compound & case & functional & remark & result \\
\hline
hydroxylated (0001) surface of α-Al$_{2}$O$_{3}$ with a bridging OH density of 15.3 nm⁻² & C atom (in C3H8HfN; bonded to 3 H and C) of the adsorbed product of the step O-H* + (O)2Hf(NEtMe)2* → (O)3Hf(NEtMe)* + HNEtMe (earlier: Hf(NEtMe)4 binds at O-H and loses NEtMe as HNEtMe, then the grafted group loses NEtMe as HNEtMe to another O-H), coverage 0.73 per nm² & PBEsol ΔSCF on r2SCAN+rVV10 geometries & its lab check passed, but had no case like this; the product may have lower forms & BE(C 1s) relative to E$_{vac}$ of the surface prior to adsorption (single-line experimental calibration) 289.06 eV \\
bare (110)-oriented molybdenum surface & C atom (bonded to H and 2 C; one of 2 alike) of intact adsorbed MgCp2, coverage 0.89 per nm² & PBEsol ΔSCF on r2SCAN+rVV10 geometries & its lab check passed, but had no case like this; partly dissociated, with a bond stretched by over 18% & binding energy of the C 1s photoemission line (zero at the Fermi level, calibrated using one measured line) 284.35 eV \\